When interstitial nitrogen neighboring a sulfur substitutional on oxygen in baddeleyite-type hafnium oxide is calculated with HSE06 (remark: S_O–N_i(+8) may not be converged; S_O–N_i can rearrange into a lower defect; a level of S_O–N_i may be missing), the net spin magnetic moment m_s at defect charge +8 is 1 Bohr magnetons.
We ran HSE06 on an indium substitutional on gallium neighboring an indium substitutional on gallium in β-gallium oxide and found that its net spin magnetic moment m_s at defect charge 0 is 0 Bohr magnetons.